amorphous InGaZnO4 of low density (4.75 g/cm³), In atom (neighbours O at 2.09, 2.18, 2.21, 2.29 and 2.29 Å; nearest metal Ga at 2.96 Å; 1.85 Å from the defect) at an O vacancy (charge +2; the missing O was bonded to 2 In and 1 Ga; nearest metals In at 1.9 Å, In at 2.5 Å, Ga at 2.7 Å, Ga at 3.4 Å and In at 3.8 Å) | HSE06 ΔSCF on r2SCAN geometries (remark: not checked against measurements; a learned potential made the glass; without the cell's charged background, about 0.2 eV higher per unit of positive charge) | core-level In 3d binding-energy shift (relative to its element's mean in the defect-free film): 1.17 eV